First-principles data

formula, space group, case, method, remark, energy of substitution [eV]
tetragonal Rh3NiZn4, "P4/mmm, tetragonal", "silver at the rhodium position (Ag_Rh) (8-fold site), 1 in 12", HSE06, doubtful: it includes the strain energy of another functional's geometry, 0.35
cubic InNiSn, "F-43m, cubic", "cobalt at the nickel position (Co_Ni), 1 in 8", PBEsol, -, 0.53
B1 HfC, -, "platinum at the hafnium position (Pt_Hf), 1 in 16", PET-OMAD-S (machine-learned potential), -, 4.80
NiCuSn4, P4/mmm, "Cd substituting for Sn, 1 in 16", r2SCAN+SOC, doubtful: it includes the strain energy of another functional's geometry, -0.33
anti-ThCr2Si2-type La2BiO2, -, "titanium at the lanthanum position (Ti_La), 1 in 10", HSE06, -, 2.47
triclinic ordered In0.8Al0.2As0.2Sb0.8, "P1, triclinic", "tin at the indium position (Sn_In) (site 4 of 4), 1 in 12", GAM, doubtful: it includes the strain energy of another functional's geometry, 0.23
hexagonal ZrNi6Si4, "P-6m2, hexagonal", "tin at the silicon position (Sn_Si) (6-fold site), 1 in 12", PBEsol, -, 1.75
h-LiMnBO3, -, "lead at the lithium position (Pb_Li), 1 in 6", PBEsol, not the ground state, 4.87
orthorhombic NaC, "Immm, orthorhombic", "lithium at the sodium position (Li_Na), 1 in 16", SG4, -, -0.19
tetragonal Mg4Pd5Cu, "P4/mmm, tetragonal", "gold at the palladium position (Au_Pd) (next to 4 Cu, 4 Mg and 6 Pd), 1 in 20", PET-OMAD-S (machine-learned potential), -, 0.22
orthorhombic WPt2, "Immm, orthorhombic", "silicon at the tungsten position (Si_W), 1 in 9", OFR2, doubtful: it includes the strain energy of another functional's geometry, 0.62
tetragonal HfPdCu, "P4/nmm, tetragonal", "silver at the palladium position (Ag_Pd), 1 in 8", r2SCAN+rVV10, -, 1.35